Computed values

hydrogen-terminated Si(111) surface, reaction GeCl4(g) + H* → GeCl3* + HCl(g) (exchange with a surface group; the two bonds swap partners) at a surface Si atom, 1.15 nm² cell by transition-state theory on HSE06-D3(BJ)//r2SCAN+rVV10 (remark: not checked against measurements) → log10 of the rate coefficient in s⁻¹ for crossing the barrier out of the adsorbed state at 800 °C 3.2, log10 of the rate coefficient in s⁻¹ for crossing the barrier out of the adsorbed state at 1000 °C 4.8
OH-terminated α-cristobalite SiO2(101) with 4.9 OH nm⁻² as single silanols, reaction O-AlMeCl* + H2O2 → O-AlCl(OMe)* + H2O (oxidant's insertion; following O-H* + AlMe2Cl → O-AlMeCl* + CH4; the grafted Al is bonded to one O and one OH of the surface), 1.63 nm² cell by transition-state theory on HSE06-D3(BJ)//r2SCAN+rVV10 (remark: not checked against measurements; a higher saddle may lie on the way) → common logarithm of the rate coefficient in s⁻¹ for reaction from the adsorbed state at T = 300 °C -1.2, common logarithm of the rate coefficient in s⁻¹ for reaction from the adsorbed state at T = 400 °C 0.9
hydroxylated α-Al2O3(0001), with 15.3 bridging OH per nm², reaction O-AlMeCl* + N2O → O-AlCl(OMe)* + N2 (oxidant's insertion; following O-H* + AlMe2Cl → O-AlMeCl* + CH4; the grafted Al is bonded to one O and two OH of the surface), 1.37 nm² cell by transition-state theory on r2SCAN+rVV10 (remark: not checked against measurements) → common logarithm of the rate coefficient in s⁻¹ for reaction from the adsorbed state at T = 300 °C -2.1, common logarithm of the rate coefficient in s⁻¹ for reaction from the adsorbed state at T = 400 °C -0.1
β-Si3N4(0001) surface with 6.0 NH2/nm² and 6.0 NH/nm², reaction N-Ta(NMe2)4* + N2H4 → N-Ta(NMe2)3(NHNH2)* + HNMe2 (co-reactant's ligand exchange; following N-H* + Ta(NMe2)5 → N-Ta(NMe2)4* + HNMe2; the grafted Ta is bonded to one NH of the surface), 1.50 nm² cell by transition-state theory on HSE06-D3(BJ)//r2SCAN+rVV10 with a ωB97M-V cluster correction (remark: r2SCAN+rVV10 missed its lab check on barriers; a higher saddle may lie on the way) → common logarithm of the rate coefficient in s⁻¹ for reaction from the adsorbed state at T = 100 °C -4.7, common logarithm of the rate coefficient in s⁻¹ for reaction from the adsorbed state at T = 200 °C -1.1, common logarithm of the rate coefficient in s⁻¹ for reaction from the adsorbed state at T = 300 °C 1.3, common logarithm of the rate coefficient in s⁻¹ for reaction from the adsorbed state at T = 400 °C 3.0
Si0.5Ge0.5(100), with OH on each dimer's Si and H on its Ge, on alternate sides of the row, reaction O-H* + TiCl4 → O-TiCl3* + HCl (first ligand exchange), 1.22 nm² cell by transition-state theory on rev-vdW-DF2//r2SCAN+rVV10 (remark: r2SCAN+rVV10 missed its lab check on barriers; one random arrangement of the alloy) → log10 of the rate coefficient in s⁻¹ for crossing the barrier out of the adsorbed state at 400 °C 10.3
hydroxylated monoclinic HfO2(001) with 7.6 bridging OH/nm², reaction O-H* + AlCl3 → O-AlCl2* + HCl (first ligand exchange), 1.06 nm² cell by transition-state theory on rev-vdW-DF2//r2SCAN+rVV10 (remark: r2SCAN+rVV10 missed its lab check on barriers) → log10 of the rate coefficient in s⁻¹ for crossing the barrier out of the adsorbed state at 100 °C 2.5, log10 of the rate coefficient in s⁻¹ for crossing the barrier out of the adsorbed state at 200 °C 4.6, log10 of the rate coefficient in s⁻¹ for crossing the barrier out of the adsorbed state at 300 °C 6.0, log10 of the rate coefficient in s⁻¹ for crossing the barrier out of the adsorbed state at 400 °C 7.0
Ge(100)-(2×1), with one H on each dimer atom, etch step (*Ge)Ge(OH)3 + H2O(g) + NH3(g) → *GeH + Ge(OH)4(g) + NH3(g) (H2O breaking the last Ge-Ge back bond, with NH3 as the proton's relay; once the site has reacted with 2 H2O), 1.28 nm² cell by transition-state theory on rev-vdW-DF2//r2SCAN+rVV10 (remark: r2SCAN+rVV10 missed its lab check on barriers; the products lie above the transition state) → common logarithm of the rate coefficient in s⁻¹ for crossing the barrier from the adsorbed state at 25 °C -1.0, common logarithm of the rate coefficient in s⁻¹ for crossing the barrier from the adsorbed state at 250 °C 5.4, common logarithm of the rate coefficient in s⁻¹ for crossing the barrier from the adsorbed state at 600 °C 8.9
W(110) surface, no adsorbates or surface termination groups, reaction Me* → CH2* + H* (ligand's decomposition on a metal; following CH4 → Me* + H), 1.13 nm² cell by transition-state theory on RPBE//r2SCAN+rVV10 → log10 of the rate constant in s⁻¹ at 100 °C 6.8, log10 of the rate constant in s⁻¹ at 200 °C 8.2, log10 of the rate constant in s⁻¹ at 300 °C 9.1, log10 of the rate constant in s⁻¹ at 400 °C 9.8
adsorbate-free InAs(110), reaction AsH2C(CH3)3(g) → AsHC(CH3)3* + H* (dissociative adsorption; AsHC(CH3)3 goes to the In atom and H to the As atom) at two bonded surface atoms (bare In and bare As), 1.57 nm² cell by transition-state theory on rev-vdW-DF2//r2SCAN+rVV10 (remark: r2SCAN+rVV10 missed its lab check on barriers) → log10 of the rate coefficient in s⁻¹ for crossing the barrier out of the adsorbed state at 400 °C 4.6, log10 of the rate coefficient in s⁻¹ for crossing the barrier out of the adsorbed state at 550 °C 6.1, log10 of the rate coefficient in s⁻¹ for crossing the barrier out of the adsorbed state at 700 °C 7.1
fluorinated bixbyite Y2O3(111) with 3.1 F/nm², ligand transfer F* + SiHCl(CH3)2 → Cl* + SiHF(CH3)2, which hands Cl to a top Y atom (originally bonded to 3 O and 3 F), 1.94 nm² cell by transition-state theory on r2SCAN+rVV10 (remark: this method missed its lab check on barriers; the reagent may bind far more strongly at the surface's O) → log10 of the unimolecular rate constant in s⁻¹ at 150 °C, adsorbed state to transition state 0.0, log10 of the unimolecular rate constant in s⁻¹ at 250 °C, adsorbed state to transition state 2.3, log10 of the unimolecular rate constant in s⁻¹ at 350 °C, adsorbed state to transition state 3.9
otherwise clean (110)-oriented In0.5Ga0.5As surface, reaction H* + H* → H2(g) (recombinative desorption) at two bonded surface atoms (Ga-H and As-H), 1.46 nm² cell by transition-state theory on RPBE//r2SCAN+rVV10 (remark: r2SCAN+rVV10 missed its lab check on barriers; a higher saddle may lie on the way; one random arrangement of the alloy) → log10 of the rate constant in s⁻¹ at 400 °C 4.7, log10 of the rate constant in s⁻¹ at 550 °C 6.2, log10 of the rate constant in s⁻¹ at 700 °C 7.3
anatase TiO2(101), bare, reaction AlMe2(OiPr) → AlMe(OiPr)* + Me* (dissociative adsorption), 1.16 nm² cell by transition-state theory on rev-vdW-DF2//r2SCAN+rVV10 (remark: r2SCAN+rVV10 missed its lab check on barriers; a lower path may exist) → common logarithm of the rate coefficient in s⁻¹ for reaction from the adsorbed state at T = 100 °C 2.8, common logarithm of the rate coefficient in s⁻¹ for reaction from the adsorbed state at T = 200 °C 5.1, common logarithm of the rate coefficient in s⁻¹ for reaction from the adsorbed state at T = 300 °C 6.6, common logarithm of the rate coefficient in s⁻¹ for reaction from the adsorbed state at T = 400 °C 7.6
AlN (10-10) facet with one Al–NH2 bond per top Al and one N–H bond per top N, reaction N-H* + Ti(OiPr)4 → N-Ti(OiPr)3* + iPrOH (first ligand exchange), 0.93 nm² cell by transition-state theory on r2SCAN+rVV10 (remark: this method missed its lab check on barriers; crowded by its periodic images; the products lie above the transition state) → common logarithm of the rate coefficient in s⁻¹ for reaction from the adsorbed state at T = 100 °C 5.2, common logarithm of the rate coefficient in s⁻¹ for reaction from the adsorbed state at T = 200 °C 6.7, common logarithm of the rate coefficient in s⁻¹ for reaction from the adsorbed state at T = 300 °C 7.6, common logarithm of the rate coefficient in s⁻¹ for reaction from the adsorbed state at T = 400 °C 8.3
otherwise H-covered 4H-SiC(0001), reaction PH3(g) → PH2* + H* (dissociative adsorption) at two neighbouring top atoms (bare Si and bare Si), 0.98 nm² cell by transition-state theory on ωB97M-V//r2SCAN+rVV10 (remark: r2SCAN+rVV10 missed its lab check on barriers; a spin crossing wasn't calculated) → log10 of the rate coefficient in s⁻¹ for crossing the barrier out of the adsorbed state at 1100 °C 12.5, log10 of the rate coefficient in s⁻¹ for crossing the barrier out of the adsorbed state at 1350 °C 12.6, log10 of the rate coefficient in s⁻¹ for crossing the barrier out of the adsorbed state at 1600 °C 12.6
bare Si0.75Ge0.25(001)-2×1 surface, epitaxially strained to silicon (−1.0%), reaction Pb (adatom) + Si (top layer) → Pb (top layer) + Si (adatom) (an adatom's exchange into the top layer), 2.36 nm² cell by transition-state theory on HSE06-D3(BJ)//r2SCAN+rVV10 (remark: not checked against measurements; a structure isn't fully relaxed; one random arrangement of the alloy) → log10 of the rate constant in s⁻¹ at 400 °C 1.8, log10 of the rate constant in s⁻¹ at 600 °C 4.4, log10 of the rate constant in s⁻¹ at 800 °C 6.0, log10 of the rate constant in s⁻¹ at 1000 °C 7.1
otherwise bare Ge(001)-(2×1), reaction SiH3* → SiH2* + H* (decomposition of an adsorbed fragment; the group's H moves to a surface Ge atom that is three or more bonds from its site, and its Si atom bonds to a surface Ge atom that is two bonds from its site) at the two atoms of one dimer (Ge-SiH3 and Sn-H), 2.56 nm² cell by transition-state theory on rev-vdW-DF2//r2SCAN+rVV10 (remark: r2SCAN+rVV10 missed its lab check on barriers; a bare dimer is flat rather than buckled in some state; a spin crossing wasn't calculated; a structure isn't fully relaxed) → log10 of the rate constant in s⁻¹ at 300 °C 1.4, log10 of the rate constant in s⁻¹ at 400 °C 3.1, log10 of the rate constant in s⁻¹ at 500 °C 4.4
Cu(111) surface, no adsorbates or surface termination groups, reaction F* + SiMe3* → SiMe3F (ligand's removal by a reducing agent's fragment; following SiMe3F → SiMe3* + F*; the grafted Si is bonded to three Cu of the surface), 0.88 nm² cell by transition-state theory on rev-vdW-DF2//r2SCAN+rVV10 (remark: not checked against measurements) → log10 of the rate constant in s⁻¹ at 100 °C 4.8, log10 of the rate constant in s⁻¹ at 200 °C 6.6, log10 of the rate constant in s⁻¹ at 300 °C 7.7, log10 of the rate constant in s⁻¹ at 400 °C 8.6
(0001)-oriented LaF3 surface, ligand transfer F* + Ga(NMe2)3 → NMe2* + GaF(NMe2)2, which hands NMe2 to a top La atom (originally bonded to 9 F), 1.33 nm² cell by transition-state theory on rev-vdW-DF2//r2SCAN+rVV10 (remark: r2SCAN+rVV10 missed its lab check on barriers; a higher saddle may lie on the way; a lower path may exist; the products lie above the transition state) → log10 of the unimolecular rate constant in s⁻¹ at 150 °C, adsorbed state to transition state -5.2, log10 of the unimolecular rate constant in s⁻¹ at 250 °C, adsorbed state to transition state -1.7, log10 of the unimolecular rate constant in s⁻¹ at 350 °C, adsorbed state to transition state 0.7
clean Si(001)-(2×1) surface with one As substituted just below the reaction site, reaction SiH2Cl2(g) → SiHCl2* + H* (dissociative adsorption) at the two atoms of one dimer (bare Si and bare Si), 2.36 nm² cell by transition-state theory on rev-vdW-DF2//r2SCAN+rVV10 (remark: r2SCAN+rVV10 missed its lab check on barriers) → log10 of the rate coefficient in s⁻¹ for crossing the barrier out of the adsorbed state at 400 °C 9.1, log10 of the rate coefficient in s⁻¹ for crossing the barrier out of the adsorbed state at 600 °C 9.7
GaN(0001) with 75% of the surface Ga atoms terminated by NH2 and 25% by NH3, etch step *Ga + *NH2 + HCl(g) + H2O(g) → *Ga-Cl + H2O(g) + NH3(g) (HCl turning NH2 into NH3, with H2O as the proton's relay), 1.05 nm² cell by transition-state theory on rev-vdW-DF2//r2SCAN+rVV10 (remark: not checked against measurements; the polar slab has an unscreened field; the saddle may be that of another motion) → base-10 logarithm of the forward rate constant in s⁻¹ at 25 °C, with an intermediate as the initial state -1.4, base-10 logarithm of the forward rate constant in s⁻¹ at 250 °C, with an intermediate as the initial state 5.7, base-10 logarithm of the forward rate constant in s⁻¹ at 600 °C, with an intermediate as the initial state 9.5
Cl-covered Ru(10-10) (1.1 Cl atoms per nm² on the terrace), etch step *RuCl + *Cl → RuCl2(g) (the Ru is an adatom, and takes Cl from the terrace), 0.92 nm² cell by transition-state theory on RPBE//r2SCAN+rVV10 (remark: not checked against measurements; its electronic state is in doubt; r2SCAN+rVV10's magnetism here may be an artefact; the products lie above the transition state; the saddle may be that of another motion) → log10 of the rate constant for crossing the barrier (in s⁻¹) at 25 °C 5.9, log10 of the rate constant for crossing the barrier (in s⁻¹) at 250 °C 8.8, log10 of the rate constant for crossing the barrier (in s⁻¹) at 600 °C 10.4